mBEEF run on Ti3Fe3As2P (#174) finished: formation energy = -0.8 eV/atom